Simulation summary

With rev-vdW-DF2//r2SCAN+rVV10, we obtain for the ligand transfer F* + GaCl3 → Cl* + GaFCl2, which hands Cl to a top Si atom (originally bonded to 3 O and 1 F) on α-cristobalite SiO2(101) with 4.9 F atoms per nm² (1.63 nm² cell) (remark: r2SCAN+rVV10 missed its lab check on barriers; a higher saddle may lie on the way) an E(TS) − E(adsorbed state) of 1.20 eV, a transition state energy with respect to the separated reactants of 0.83 eV, a reverse barrier height referenced to the adsorbed products of 0.47 eV and an E_a,overall (largest rise from any state to a later one, incl. desorption) of 1.20 eV.
With rev-vdW-DF2//r2SCAN+rVV10, we obtain for the reaction B(CH3)3(g) → B(CH3)2* + CH3* (dissociative adsorption; B(CH3)2 goes to the Si rest atom and CH3 to the Si adatom) at an adatom and the nearest rest atom (bare Si and bare Si) on clean Si(111)-2×2 with adatoms (1.54 nm² cell) (remark: r2SCAN+rVV10 missed its lab check on barriers) a barrier height referenced to the adsorbed state of 0.87 eV, an E_TS relative to separated reactants of 0.19 eV, an activation energy of the reverse reaction of 1.73 eV and a max(E_j − E_i) over all states i and later states j of the reaction path of 0.87 eV.
Calculations on the reaction SiH3Cl(g) → SiH3* + Cl* (dissociative adsorption; SiH3 goes to the Ge rest atom and Cl to the Ge adatom) at an adatom and the nearest rest atom (bare Ge and bare Ge) on unpassivated Ge(111)-2×2 surface with germanium adatoms (1.66 nm² cell) with r2SCAN+rVV10 (remark: this method missed its lab check on barriers) yield a barrier height referenced to the adsorbed state of 0.34 eV, an E_TS relative to separated reactants of 0.00 eV, an activation energy of the reverse reaction of 1.02 eV and a max(E_j − E_i) over all states i and later states j of the reaction path of 0.34 eV.
Calculations on the reaction N2H4(g) + H* → N2H3* + H2(g) (exchange with a surface group; the molecule's H atom bonds to the surface group's H atom, and the rest of the molecule stays on the surface) at a surface In atom on H-precovered InN(0001) (H on three top atoms in four, 1.30 nm² cell) with RPBE//r2SCAN+rVV10 (remark: not checked against measurements; other bonds change too) yield a barrier height referenced to the adsorbed state of 0.79 eV, an E_TS relative to separated reactants of -0.18 eV, a reverse barrier (from the adsorbed state) of 0.63 eV and an E_a,overall incl. desorption (largest energy increase from any state to a later one) of 0.79 eV.
With rev-vdW-DF2//r2SCAN+rVV10, we obtain for the reaction B(C2H5)3(g) → B(C2H5)2* + C2H5* (dissociative adsorption; B(C2H5)2 goes to the Ga adatom and C2H5 to the Ga rest atom) at an adatom and the nearest rest atom (bare Ga and bare Ga) on bare GaN(0001)-2×2 surface with Ga adatoms (1.05 nm² cell) (remark: r2SCAN+rVV10 missed its lab check on barriers) a barrier height referenced to the adsorbed state of 0.72 eV, an E_TS relative to separated reactants of 0.09 eV, an activation energy of the reverse reaction of 0.40 eV and a max(E_j − E_i) over all states i and later states j of the reaction path of 0.72 eV.
Calculations on the reaction H(g) + Cl* → HCl(g) (abstraction by a radical) at a surface C atom on (110) surface of diamond covered with hydrogen except at the reaction site (a neighbouring C bears H, 1.07 nm² cell) with r2SCAN+rVV10 (remark: this method missed its lab check on barriers; no saddle was found) yield an energy barrier measured from the start of the path of 0.00 eV and an E_a,overall incl. desorption (largest energy increase from any state to a later one) of 0.21 eV.
Calculations on the reaction AlMe* → Al* + Me* (further dissociation; following AlMe3 → AlMe2* + Me* and then AlMe2* → AlMe* + Me*; the grafted Al is bonded to three Co of the surface) on adsorbate-free Co(0001) (0.84 nm² cell) with r2SCAN+rVV10 (remark: not checked against measurements) yield an activation energy of 1.30 eV and an activation energy of the reverse reaction of 0.46 eV.
With r2SCAN+rVV10, we obtain for the reaction H2O → OH* + H* (dissociative adsorption) on bare monoclinic WO3(001) (1.08 nm² cell) (remark: this method missed its lab check on barriers) a barrier height referenced to the adsorbed state of 1.20 eV, an E_TS relative to separated reactants of -0.04 eV, an activation energy of the reverse reaction of 0.09 eV and a max(E_j − E_i) over all states i and later states j of the reaction path of 1.20 eV.
Calculations on the etch step (*Si)SiH3 → *SiH + SiH2(g) (SiH2 leaving; once the site has reacted with 2 H2) on H-covered Si0.5Ge0.5(100) surface (2×1, 1 H on each dimer atom) (at the Si that starts bonded to H at 1.48, H at 1.48, H at 1.49 and Si at 2.35 Å, whose 1.48 Å bond breaks, whose 2.35 Å bond breaks, 1.22 nm² cell) with HSE06-D3(BJ)//r2SCAN+rVV10 with a ωB97M-V cluster correction (remark: r2SCAN+rVV10 missed its lab check on barriers; one random arrangement of the alloy; the products lie above the transition state; the saddle covers only part of the step) yield an activation energy of 1.79 eV and an effective activation energy E_a,eff (largest rise from any state to any subsequent state, desorption included) of 2.54 eV.
Calculations on the reaction H2S(g) → SH* + H* (dissociative adsorption; SH goes to the Ga atom and H to the As atom) at two top atoms that face each other across a trough (bare Ga and bare As) on clean GaAs(110) (1.35 nm² cell) with HSE06-D3(BJ)//r2SCAN+rVV10 (remark: r2SCAN+rVV10 missed its lab check on barriers) yield a barrier height referenced to the adsorbed state of 0.36 eV, an E_TS relative to separated reactants of -0.60 eV and an activation energy of the reverse reaction of 0.17 eV.
With r2SCAN+rVV10, we obtain for the reaction AlMe2* → AlMe* + Me* (further dissociation; following AlMe3 → AlMe2* + Me*; the grafted Al is bonded to two O and one Zn of the surface) on clean wurtzite ZnO(10-10) surface (1.34 nm² cell) (remark: not checked against measurements) an activation energy of 0.59 eV and an activation energy of the reverse reaction of 0.67 eV.
Calculations on the ligand transfer F* + Si(CH3)4 → CH3* + SiF(CH3)3, which hands CH3 to a top Hf atom (originally bonded to 6 F) on a-HfOF2 (1.39 nm² cell) with RPBE//r2SCAN+rVV10 (remark: r2SCAN+rVV10 missed its lab check on barriers; a higher saddle may lie on the way; one site of one small amorphous model; the barrier may be largely the molecule's release from another site) yield an E(TS) − E(adsorbed state) of 2.01 eV, a transition state energy with respect to the separated reactants of 2.31 eV, a reverse barrier height referenced to the adsorbed products of 1.32 eV and an E_a,overall (largest rise from any state to a later one, incl. desorption) of 2.31 eV.
Calculations on the etch step (*As)2(*AsBr)InBr → the surface without it + InBr(g) (InBr leaving; once the site has reacted with 1 Br2) on clean In0.5Ga0.5As(110) (1.46 nm² cell) with RPBE//r2SCAN+rVV10 (remark: not checked against measurements; it's only for a move to another site; the alloy is an ordered stand-in; the saddle may be that of another motion) yield an activation energy of 1.75 eV, a reverse barrier height referenced to the adsorbed products of 0.91 eV and an E_a,overall (largest rise from any state to a later one, incl. desorption) of 1.75 eV.
With ωB97M-V//r2SCAN+rVV10, we obtain for the ligand transfer F* + Zn(C2H5)2 → C2H5* + ZnF(C2H5), which hands C2H5 to a top Al atom (originally bonded to 5 F) on (01-12) surface of α-AlF3 at its pentacoordinate site (1.92 nm² cell) (remark: r2SCAN+rVV10 missed its lab check on barriers; a lower path may exist) an E(TS) − E(adsorbed state) of 0.64 eV, a transition state energy with respect to the separated reactants of -0.68 eV and a reverse barrier height referenced to the adsorbed products of 0.04 eV.
Calculations on the reaction Ti(NMe2)4 → Ti(NMe2)3* + NMe2* (dissociative adsorption) on bare Cu(110) (1.08 nm² cell) with r2SCAN+rVV10 (remark: this method missed its lab check on barriers; a structure isn't fully relaxed; crowded by its periodic images) yield a barrier height referenced to the adsorbed state of 0.74 eV, an E_TS relative to separated reactants of -1.61 eV, an activation energy of the reverse reaction of 0.67 eV and a max(E_j − E_i) over all states i and later states j of the reaction path of 0.74 eV.
Calculations on the reaction Si-OH + H2S → Si-SH + H2O of one molecule with one Si-OH bond in non-crystalline SiO2 with 1 mol of OH per 6 mol of Si (simulation cell Si36O75H6) (at the bond with the lowest transition state found) with PBE0-D3(BJ) on r2SCAN+rVV10 geometries (remark: barely checked against measurements; the glass is a bond-switching model; probably about 0.2 eV too low, to judge by coupled cluster on molecules) yield an activation energy E_a from the lowest-energy pre-reaction state at the bond of 1.67 eV.
Calculations on the reaction H2(g) + CH3* → H* + CH4(g) (exchange with a surface group; the molecule's H atom bonds to the surface group's C atom, and the rest of the molecule stays on the surface) at a surface In atom at the trench's edge on otherwise clean InAs(001)-β2(2×4) (a neighbouring As bears H, 2.96 nm² cell) with r2SCAN+rVV10 (remark: not checked against measurements) yield a barrier height referenced to the adsorbed state of 1.34 eV, an E_TS relative to separated reactants of 1.25 eV, an E_b,rev referenced to the adsorbed products of 1.45 eV and an E_a,overall incl. desorption (largest energy increase from any state to a later one) of 1.34 eV.
Calculations on the etch step *OH + *OH → *O + H2O(g) (H2O forming from OH and a neighbouring OH; once the site has reacted with 2 HBr) on Y2O3(111) (bixbyite, Ia-3, clean surface) (1.94 nm² cell) with HSE06-D3(BJ)//r2SCAN+rVV10 (remark: not checked against measurements; the initial surface may have a lower form; the saddle may be that of another motion) yield an activation energy of 2.20 eV and a reverse activation barrier with respect to the adsorbed final state of 0.07 eV.
With HSE06-D3(BJ)//r2SCAN+rVV10, we obtain for the reaction O-H* + ZnEt2 → O-ZnEt* + C2H6 (first ligand exchange) on hydroxylated m-ZrO2 ((-111)) with surface densities of 2.3 terminal OH, 2.3 bridging OH and 2.3 H2O per nm² (1.33 nm² cell) (remark: r2SCAN+rVV10 missed its lab check on barriers; other bonds change too) a barrier height referenced to the adsorbed state of 0.54 eV, an E_TS relative to separated reactants of -0.54 eV, an E_b,rev referenced to the adsorbed products of 1.15 eV and an E_a,overall incl. desorption (largest energy increase from any state to a later one) of 0.54 eV.
With r2SCAN+rVV10, we obtain for the ligand transfer F* + Zn(CH3)2 → CH3* + ZnF(CH3), which hands CH3 to a top Hf atom (originally bonded to 6 F) on (100) HfF4 (1.52 nm² cell) (remark: this method missed its lab check on barriers; the saddle covers only part of the step; the saddle may be that of another motion) an E(TS) − E(adsorbed state) of 0.17 eV, a transition state energy with respect to the separated reactants of -0.70 eV, a reverse barrier height referenced to the adsorbed products of 0.15 eV and an E_a,overall (largest rise from any state to a later one, incl. desorption) of 2.04 eV.
With r2SCAN+rVV10, we obtain for the reaction F* + H* → HF (ligand's removal by adsorbed hydrogen; following HF → F* + H*) on bare W(110) (1.13 nm² cell) (remark: not checked against measurements) an activation energy of 1.86 eV, an E_b,rev referenced to the adsorbed products of 0.08 eV and an E_a,overall incl. desorption (largest energy increase from any state to a later one) of 2.19 eV.
Calculations on the reaction AsH3(g) → AsH2* + H* (dissociative adsorption; AsH2 goes to the Ga atom and H to the P atom) at two bonded surface atoms (bare Ga and bare P) on bare GaAs(110) (1.35 nm² cell) with RPBE//r2SCAN+rVV10 (remark: r2SCAN+rVV10 missed its lab check on barriers; the saddle may be that of another motion) yield a reaction barrier starting from an intermediate, E_act of 1.02 eV, an E_TS relative to separated reactants of 0.81 eV and a reverse activation energy from an intermediate of 0.47 eV.
With ωB97M-V//r2SCAN+rVV10, we obtain for the reaction O-H* + ZnEt2 → O-ZnEt* + C2H6 (first ligand exchange) on OH-terminated amorphous HfO2 (6.7 OH/nm²) (1.19 nm² cell) (remark: r2SCAN+rVV10 missed its lab check on barriers; one patch of a glass that a learned potential made) a barrier height referenced to the adsorbed state of 0.83 eV, an E_TS relative to separated reactants of -0.26 eV, an E_b,rev referenced to the adsorbed products of 1.96 eV and an E_a,overall incl. desorption (largest energy increase from any state to a later one) of 0.83 eV.
With r2SCAN+rVV10, we obtain for the reaction C2H5* + H* → C2H6(g) (recombinative desorption) at two top atoms that face each other across a trough (Ga-C2H5 and Sb-H) on otherwise unpassivated GaSb(110) surface (1.58 nm² cell) (remark: this method missed its lab check on barriers) an activation energy of 0.98 eV and an E_b,rev referenced to the adsorbed products of 1.94 eV.